Calculated properties

Q: What does r2SCAN+rVV10 give for the reaction B-O + HCl → B-Cl + H-O of one molecule with one B-O bond in BSG (Si<sub>30</sub>B<sub>8</sub>O<sub>72</sub>, B:Si = 4:15) (molecule still unreacted next to one typical bond of 1.37 Å, first shell of 3 O around the attacked B and 1 B + 1 Si around the departing O, whose bond angle is 131°) (remark: the glass is a bond-switching model)?
A: The distance of the departing oxygen atom from the attacked boron atom is 1.39 angstrom, the d(B–Cl) between the attacked atom and the Cl from the molecule is 3.67 angstrom, the separation between the incoming molecule's Cl and the transferred H is 1.31 angstrom and the distance of the transferred hydrogen atom from the leaving oxygen atom is 1.71 angstrom.

Task: estimate the r2SCAN+rVV10 result for the reaction B-O + HBr → B-Br + H-O of one molecule with one B-O bond in Si<sub>28</sub>B<sub>6</sub>P<sub>4</sub>O<sub>75</sub> glass (a borophosphosilicate with Si, B and P in the atomic proportions 14:3:2) (at one 1.35 Å bond picked for a low product, with the attacked B bonded to 3 O, and the leaving O to 1 B and 1 Si at an angle of 134° to the bond, in the product) (remark: the glass is a bond-switching model; the attacked bond doesn't fully break).
Answer: distance of the departing oxygen atom from the attacked boron atom 1.54 angstrom, d(B–Br) between the attacked atom and the Br from the molecule 2.10 angstrom, separation between the incoming molecule's Br and the transferred H 3.80 angstrom and distance of the transferred hydrogen atom from the leaving oxygen atom 1.09 angstrom